Simulation summary

crystal; space group; functional; result
CrAg2S2F; P-3m1; DFT-r2SCAN; "hole mass (in the ab plane) 2.7 m_e; hole mass (along c) 32 m_e"
Li10N3I; P-6m2; DFT-r2SCAN; "hole mass (in the ab plane) 1.6 m_e; hole mass (along c) 3.0 m_e"
In2CdCl4; Pbam; r2SCAN+rVV10; "hole mass (along c) 0.34 m_e; hole mass (along a) 0.39 m_e; hole mass (along b) 0.62 m_e"
Zr2I3Br3; P-62m; r2SCAN+rVV10; "hole mass (in the ab plane) 8.1 m_e; hole mass (along c) 0.11 m_e"
HfCu2NaCl8; P-1; r2SCAN+rVV10; "hole mass (at 3° from c) 1.1 m_e; hole mass (at 13° from b) 24 m_e"
C34H22N6O14Zn4; P-1; r2SCAN+rVV10; "hole mass (at 16° from [1−10]) 8.2 m_e; hole mass (at 15° from [11−1]) 26 m_e"
AlLiRb2Br6; P-3m1; r2SCAN+rVV10; "hole mass (in the ab plane) 1.2 m_e; hole mass (along c) 2.3 m_e"
FrAgAu2S2; C2/m; r2SCAN+rVV10; "hole mass (normal to the bc plane) 0.40 m_e; hole mass (along b) 0.43 m_e; hole mass (along c) 1.1 m_e"
NdNaS2; R-3m; DFT-r2SCAN; "hole mass (in the ab plane) 2.1 m_e; hole mass (along c) 0.89 m_e"
BaGaH5; P21; DFT-r2SCAN; "hole mass (along b) 0.86 m_e; hole mass (at 4° from a) 1.1 m_e; hole mass (at 4° from the normal to the ab plane) 1.4 m_e"
MnFe3V2P6O24; P1; r2SCAN+U; "hole mass (at 3° from [1−1−1]) 9.5 m_e; hole mass (at 8° from [11−1]) 35 m_e"
RhAgBr4; C2/m; r2SCAN+rVV10; "hole mass (along b) 0.56 m_e; hole mass (normal to the ab plane) 1.3 m_e; hole mass (along a) 3.5 m_e"
Ba3As2S8; P-3m1; r2SCAN+rVV10; hole mass (in the ab plane) 0.53 m_e
SnCa2O4; Imma; DFT-r2SCAN; "hole mass (along b) 1.1 m_e; hole mass (along c) 2.0 m_e; hole mass (along a) 3.3 m_e"
C12H12N2O4; P-1; r2SCAN+rVV10; "hole mass (at 12° from [1−10]) 15 m_e; hole mass (at 22° from [11−1]) 38 m_e"
W2DyLiO8; P2/c; DFT-r2SCAN; "hole mass (along b) 2.4 m_e; hole mass (at 12° from [10−1]) 2.9 m_e; hole mass (at 31° from [101]) 9.1 m_e"
Cu2RaO4; I41/a; DFT-r2SCAN; "hole mass (in the ab plane) 4.9 m_e; hole mass (along c) 7.4 m_e"
C14H14Cl2Sn; C2/c; r2SCAN+rVV10; "hole mass (along [101]) 0.94 m_e; hole mass (along b) 0.99 m_e"
Cu2BaGeS4; I222; DFT-r2SCAN; "hole mass (along b) 0.50 m_e; hole mass (along c) 0.70 m_e; hole mass (along a) 1.1 m_e"
NiWO4; P2/c; r2SCAN+U; "hole mass (at 4° from the normal to the ab plane) 2.7 m_e; hole mass (along b) 7.4 m_e; hole mass (at 4° from a) 8.6 m_e"
C34H22S4; C2/m; r2SCAN+rVV10; "hole mass (at 2° from c) 0.89 m_e; hole mass (along b) 3.5 m_e; hole mass (at 2° from the normal to the bc plane) 14 m_e"
CdTl3K3F8; R-3m; DFT-r2SCAN; "hole mass (in the ab plane) 13 m_e; hole mass (along c) 16 m_e"
HoCa3Sb3; Cc; r2SCAN+rVV10; "hole mass (at 5° from the normal to the ab plane) 0.31 m_e; hole mass (across that direction) 0.28 m_e"
RbFePdF6; P312; r2SCAN+U; hole mass (in the ab plane) 11 m_e